At the LAK on r²SCAN geometries level, an O atom (bonded to 2 Ga and 1 Zn; 2.74 Å from the defect) at interstitial H (charge -1; as a hydroxyl; nearest metals Zn at 2.4 Å, Zn at 2.5 Å, Ga at 2.6 Å, Ga at 2.7 Å and Zn at 2.7 Å) in amorphous Ga-Zn oxide (Ga:Zn = 1:1) (remark: such values missed their lab check; a learned potential made the glass; metals trap two of the electrons; includes a lasting rearrangement of the glass) shows a C_Q (e²qQ/h) of ¹⁷O of 5.57 MHz.

According to HSE06 on r²SCAN geometries, an O atom (bonded to 3 In and 1 Zn; 2.74 Å from the defect) at an O vacancy (charge +2; the missing O was bonded to 2 In and 1 Zn; nearest metals Zn at 1.5 Å, In at 2.1 Å, Zn at 2.7 Å, In at 2.9 Å and Zn at 3.1 Å) in amorphous In-Zn oxide (In:Zn = 2:1) (remark: such values missed their lab check; a learned potential made the glass) has a C_Q (e²qQ/h) of ¹⁷O of -2.96 MHz.

At the HSE06 on r²SCAN geometries level, a Ga atom (bonded to 4 O; 3.93 Å from the defect) at an O vacancy holding one H (charge -1; as H on metal; the missing O was bonded to 3 In and 1 Zn; nearest metals Zn at 2.1 Å, In at 2.3 Å, In at 2.5 Å, In at 2.5 Å and In at 2.8 Å) in amorphous InGaZnO4 of low density (5.53 g/cm³) (remark: such values missed their lab check; a learned potential made the glass; it may ionize in a larger cell; metals trap two of the electrons, and in HSE06 such forms are almost never as stable as charge +1; the sign means little, as η is near 1) shows a quadrupole interaction constant C_Q of the ⁷¹Ga nucleus of -9.0 MHz.

At the r²SCAN+rVV10 level, one Ni atom adsorbed on the Ta(110) slab with an applied equibiaxial tensile strain of 3% (remark: this method missed its lab check on metal adatoms; the program warned about an electronic state) shows an adsorption energy referenced to the isolated gas-phase atom (negative if bound) of -4.935 eV.

At the rev-vdW-DF2 level, the dissociation of adsorbed CH3CH2OH into adsorbed CH3CH2O and H on CH2CHCH2-precovered Ru(0001) (2.9 CH2CHCH2 per nm²) (A = 1.02 nm²) (remark: this method missed its lab check on clean surfaces' barriers) shows an activation energy from the adsorbed reactant of 0.50 eV and a transition-state energy relative to the separately adsorbed products of 1.25 eV.

According to HSE06 on r²SCAN geometries, an O atom (bonded to 4 Zn at 1.88 to 2.03 Å) in amorphous In-Zn oxide (In:Zn = 1:5) (defect-free, quenched sample 4) (remark: such values missed their lab check; a learned potential made the glass) has a C_Q (e²qQ/h) of ¹⁷O of -1.58 MHz.

According to r²SCAN, a Ti–B defect pair (Ti(Hf)–B(Si)) in HfSiO4 (hafnium silicate) (I41/amd, no. 141) (charge -1, C2v symmetry, local vibrational mode: the 2nd highest of 4, in a phonon gap) (remark: its lab check passed, but had no case like this) has a Δω_harm (¹¹B→¹⁰B at defect B) of 15.1 cm-1.

According to RPBE//r²SCAN+rVV10, the reaction Zr(OCH3)4* + 4 H* (on O) → Zr vacancy holding 4 H + Zr(OCH3)4(g) at a top Zr atom (originally bonded to 6 O) on m-ZrO2(-111), clean surface (cell area 1.33 nm²) (remark: not checked against measurements; a state may be metastable) has an etch product desorption energy of 0.22 eV.

According to r²SCAN, a regular Si-O bond near the interface of HfO2/nitrided SiO2 on Si(001) (1.4 Å into the amorphous SiO2 from interface 2, the first interface of SiO2 with HfO2, total charge 0, reaction: Si-O + H2 → Si-H + H-O) (remark: one path at one site in one model; an end point may not be fully relaxed; not checked against measurements) has a reverse reaction barrier of 0.52 eV.

According to PBEsol on HSE06 geometries, an Y-on-Sn substitution in cassiterite (tin dioxide) (charge +1, spin 1, about C2v symmetry, nucleus: Sn with 6 O at 2.00 to 2.16 Å, 2.16 Å from the atom with the most spin, mean of 2 alike) (remark: not a gapped ground state in this method) has a site spin magnetisation (Voronoi-cell integration) of -0.006 electrons.

At the r²SCAN + transition-state theory level, H_i defect in amorphous In-Ga-Zn oxide, cation ratio In:Ga:Zn = 5:1:6 (162-atom supercell, sample 6) (remark: a learned potential made the glass; the activation energy is too high, to judge by measurements) shows an Ea from an Arrhenius fit of the defect diffusivity over 100–400 °C, charge state +1 of 0.86 eV and a log10 of the Arrhenius prefactor of the diffusivity in cm²/s for charge +1 between 100 and 400 °C of -2.3.

At the RPBE level, diffusion of the Ni vacancy along the coincidence interface of Si-terminated NiSi2(111) with O-terminated α-quartz SiO2(0001) (matched at 7:4 surface cells, rotated by 19.1°, SiO2 strained by 2.4% and 2.4%) (remark: the same calculation in r2SCAN missed its lab check; an idealized interface; may depend on the cell's width) shows an E_seg relative to the same defect in bulk NiSi2 (negative = bound) of -1.60 eV.